formula; space group; system; functional; remark; result
Sb4S3Te3; C2/m; +1.5% biaxial strain in the (100) plane, other dimensions held; PBE+D3(BJ); -; "average nearest-neighbour interatomic distance 2.783 Å; min. Sb–1NN distance 2.606 Å; longest Sb bond length in the first coordination shell 3.071 Å"
TaSe2; -; two-dimensional crystal; GGA-PBEsol; -; near-Fermi-level density of states (DOS, window half-width ≈ 0.2 eV) 0.790 states/eV per atom
HfTa3C4; Pm-3m; -; GGA-PBEsol; without LO-TO splitting; top zone-centre optical mode 666 cm-1
HfTiSn2S8; C2/m; -; GGA-PBE; -; formation enthalpy -0.83 eV/atom